{"formula": "Cs3NbSe2S2", "sg": "Fmm2", "xc": "Boltzmann transport at a constant relaxation time (r2SCAN's bands fitted to HSE06's, with spin-orbit coupling)", "conductivity mass with 10²¹ holes per cm³ at 600 K [mₑ]": 17.3, "Seebeck coefficient with 10²¹ holes per cm³ at 600 K from the bands alone [μV/K]": 164, "ratio of the best axis's peak power factor with electrons at 600 K to the worst axis's at that doping": 1.5, "ratio of the best axis's peak power factor with holes at 600 K to the worst axis's at that doping": 1.6, "complexity factor with 10²¹ electrons per cm³ at 600 K": 1.1, "complexity factor with 10²¹ holes per cm³ at 600 K": 0.1}